At the one-shot HSE06 on r2SCAN+rVV10 orbitals and geometries level, a free-standing (001) film of 6 cation layers cut from tetragonal (P42/nmc) HfO2 (indexed on a 3.6 × 3.6 × 5.2 Å cell, at +3% biaxial strain, bare) (remark: not checked against measurements; it may have no barrier to the lower form; only metastable; the k-mesh can miss a band edge) shows an average bulk-based EA of the two surfaces of 2.58 eV.
At the r2SCAN+rVV10 level, a free-standing (001) film of 10 cation layers cut from α-PbO2-type (Pbcn) SnO2 (indexed on a 4.7 × 5.7 × 5.2 Å cell, bare) (remark: not checked against measurements; the k-mesh can miss a band edge) shows an average bulk-based EA of the two surfaces of 6.17 eV.
At the r2SCAN+rVV10 level, a free-standing (001) film of 6 cation layers cut from tetragonal (P42/nmc) Hf0.5Zr0.5O2 (indexed on a 3.6 × 3.6 × 5.2 Å cell, Hf and Zr in alternate planes, with 4 H2O taken up on each face per 26 Å² cell) (remark: not checked against measurements; it may have no barrier to the lower form; some molecules are loosely bound and turn easily; sensitive to the arrangement of H; only metastable; the k-mesh can miss a band edge) shows an electron affinity (E_vac − bulk E_C), higher-E_vac face of 2.78 eV and a bulk-referenced electron affinity (lower-vacuum-level side) of 2.69 eV.
At the one-shot HSE06 on r2SCAN+rVV10 orbitals and geometries level, a free-standing (001) slab of tetragonal (P42/nmc) ZrO2 with 4 cation layers (indexed in a 3.6 × 3.6 × 5.2 Å basis, double-sided H2O adsorption, 2 per side per 26 Å² cell) (remark: not checked against measurements; it may have no barrier to the lower form; sensitive to the arrangement of H; only metastable; the k-mesh can miss a band edge) shows an average bulk-based EA of the two surfaces of 0.29 eV.
At the one-shot HSE06 on r2SCAN+rVV10 orbitals and geometries level, a self-standing CeO2(111) film of 5 cationic layers derived from the bulk Fm-3m fluorite structure (1 O removed per 51 Å² of each surface, with 2 Cl added in place of each) (remark: not checked against measurements; one-shot gaps come out too wide in this compound; the k-mesh can miss a band edge) shows an electron affinity averaged over both surfaces of 4.19 eV and a calculated VBM–CBM gap (counting any surface states) of 4.0 eV.
According to one-shot HSE06 on r2SCAN+rVV10 orbitals and geometries, an unsupported (110) slab of rutile TiO2 (space group P42/mnm) containing 6 cation layers (2×1 cell, bare, 1 Ba_Ti + 1 V_O per 38 Å² cell, dopants in the second cation layer) (remark: not checked against measurements; one-shot gaps come out too wide in this compound; the k-mesh can miss a band edge) has an electron affinity (EA) at the face closest to the dopants of 4.71 eV, an EA (far face) of 4.41 eV and a calculated VBM–CBM gap (counting any surface states) of 3.9 eV.